Simulation summary

With PET-OMAD-S (machine-learned potential), we obtain for the titanium molybdenum germanide Ti₃MoGe₈ in Pm a volume of 16.1 Å³ per atom. Calculations on a sheet of Hf3VS2Se6 in Cm (1 layer) with LDA yield a calculated band gap of 0.00 eV. With r²SCAN+rVV10, we obtain for a neutral Co interstitial in NbCoGe in F-43m (48-atom cell) (remark: doubtful: the moment doesn't fit the electron count, so bands are partly filled on this k-mesh) a calculated widest gap near the Fermi level of 0.801 eV and a calculated gap between filled and empty levels of 0.000 eV. With PET-OMat-S+D3(BJ) (machine-learned potential), we obtain for the point defect Sn_Al in rhombohedral lanthanum aluminum oxide (1 in 8) a substitution energy of 5.43 eV. With PBEsol, we obtain for the point defect Vac_Ti⁰ in Ti-Nb-Sn compound TiNb₂Sn in P4₂/mmc (32-atom cell) (remark: doubtful: the average over energy may be far from the value at the Fermi level itself, and can even change the other way) a density of states within about 0.4 eV of the Fermi level of 1.165 states/eV per atom. Calculations on a (110) slab of P1 Se3 Sr1 in P2₁/c (9.2 Å film) with HSE06 (remark: doubtful: the gap is so narrow that the bands may be crossed or inverted) yield a calculated smallest direct gap of 0.083 eV. With rVV10, we obtain for As substituting for Se (site 3 of 7) in Nb2W2Se7Te in P1 (1 in 14) a density of states within about 0.4 eV of the Fermi level of 0.558 states/eV per atom. Calculations on a (0001) slab of Mg-Pt compound Mg₄Pt₃ in R3̄m (7.1 Å film) with HSE06 (remark: doubtful: it includes the strain energy of another functional's geometry) yield a surface energy of 0.92 J/m². Calculations on the Mo-Ru-Al compound MoRu₂Al in P4/mmm with PBEsol yield an elastic constant C13 of 216.2 GPa, an elastic constant C33 of 362.0 GPa, an elastic constant C44 of 167.4 GPa, a Poisson's ratio (Hill average) of 0.288, a longitudinal speed of sound in a polycrystal of 6.666 km/s and a transverse speed of sound in a polycrystal of 3.640 km/s. With BEEF-vdW, we obtain for a neutral Sn vacancy (next to 4 S and 2 Se) in HfSn3S7Se in Cm (24-atom cell) a calculated gap between filled and empty levels of 0.038 eV. With LDA, we obtain for I substituting for S (site 2 of 2) in Sc6Ge2PS3 in P-1 (1 in 9) (remark: doubtful: it includes the strain energy of another functional's geometry) a substitution energy of 2.67 eV. With LDA, we obtain for LiGaSi2O6 in C2/c (remark: doubtful: it includes the strain energy of another functional's geometry) a formation energy of -2.85 eV per atom. Calculations on a (110) film of gold tin antimonide Au₃Sn₂Sb (about 13 Å thick (on the ordered crystal's own axes)) with MS-B86bl (remark: doubtful) yield a density of states within about 0.2 eV of the Fermi level of 0.415 states/eV per atom. Calculations on the point defect Pt_Mg⁰ in Mg-Pt-Pd compound Mg₂PtPd₃ in Cmmm (36-atom cell, from the pure elements) with r²SCAN+D3(BJ)-ATM (remark: doubtful: it includes the strain energy of another functional's geometry) yield a formation energy of 1.24 eV. Calculations on Pt7Cu5 in C2/m with MEAM (force field) yield a bulk modulus of 208 GPa. Calculations on MnCo3Ga2 in P-3m1 with r²SCAN+rVV10 yield a density of states within about 0.4 eV of the Fermi level of 0.634 states/eV per atom, a spin polarisation near the Fermi level of 15.12 % and a largest spin moment on one atom of 3.197 μB. With r2SCAN, we obtain for a (101̄1) slab of ytterbium silicide Yb₅Si₃ in P6₃/mcm (7.1 Å film) (remark: doubtful: the cells may differ in a second way, such as a distortion that only some of them made, so their differences needn't come from the stated change) a work function of 3.25 eV. Calculations on the point defect Mn_Ti (next to 2 Ge, 2 Mo, 3 Si and 4 Ti) in Ge3 Mo5 Si3 Ti5 in Cm (1 in 10) with HSE06 yield a substitution energy of 1.60 eV. With LDA, we obtain for the (100) surface of epsilon-Ag3Sn in Pmmn (9.6 Å film) a density of states within about 0.2 eV of the Fermi level of 0.266 states/eV per atom. With HSE06, we obtain for a (100) slab of Ag2 Ge1 Hg1 Te4 in I4̄2m (9.5 Å film) an ionization potential of 5.67 eV. With LDA, we obtain for a (010) slab of magnesium orthogermanate (Mg₂GeO₄) in Pbam (4.5 Å film) an electron affinity of 3.01 eV. Calculations on a (110) slab of Hf-Zr-Bi compound HfZrBi in I4mm (5.3 Å film) with r2SCAN (remark: doubtful) yield a density of states within about 0.2 eV of the Fermi level of 1.007 states/eV per atom. Calculations on the (010) surface of CdHgZn3Te5 in Cm (8.8 Å film) with HSE06 yield a mean distance to the nearest neighbour of 2.653 Å, a distance between the film's outermost nuclei of 7.295 Å and a shortest distance between two atoms of 2.600 Å. Calculations on Cl6 I1 Rb1 in C2/m with SCAN+rVV10 yield a calculated widest gap near the Fermi level of 2.026 eV and a calculated gap between filled and empty levels of 2.026 eV. With AM05, we obtain for Br2 Cl4 Rb2 Ru1 in I4/mmm a formation energy of -1.30 eV per atom. With r2SCAN, we obtain for the magnesium mercury selenide MgHgSe₂ in I4̄2d a calculated smallest direct gap of 1.214 eV. With r²SCAN+rVV10, we obtain for a sheet of scandium(III) selenide (Sc₂Se₃) in R3̄m (1 layer) (remark: doubtful: it includes the strain energy of another functional's geometry) a formation energy of -1.87 eV per atom. With PBEsol, we obtain for Cd2HgZnSe4 in Amm2 a calculated gap between filled and empty levels of 0.091 eV. Calculations on a (110) slab of tungsten titanium oxide WTiO₄ in Pmc2₁ (7.2 Å film) with HSE06 yield a calculated smallest direct gap of 1.127 eV. Calculations on Ta6FeAl2 in P-62m with MS-B86bl yield a density of states within about 0.4 eV of the Fermi level of 0.647 states/eV per atom. With r²SCAN+rVV10, we obtain for the point defect Ni_In in TiAl3-type Pd₃In (1 in 8) (remark: doubtful) a substitution energy of 2.42 eV. With PET-OMat-S (machine-learned potential), we obtain for Ti3Cr2N5 in Immm (remark: without LO-TO splitting) a highest zone-center phonon frequency of 582 cm⁻¹.